Sc₃Mg₃IrGe₂ (P6̄2m) by r2SCAN -> magnitude of C_Q(Mg) 4.95 MHz, highest nuclear quadrupole resonance frequency of magnesium 1.43 MHz, principal EFG component V_zz at the Ge site -2.72 ×10²¹ V/m², asymmetry parameter of the electric field gradient at Ge 0.00, magnitude of C_Q(Ge) 12.9 MHz, highest nuclear quadrupole resonance frequency of germanium 2.15 MHz